compound & space group & theory & remark & volume [Å³ per atom] \\
\hline
InAlNSb & Pmm2, No. 25 & MACE-MPA-0 (machine-learned potential) & doubtful: it relaxed to a cell whose proportions differ from the given one's by over 8% & 20.8 \\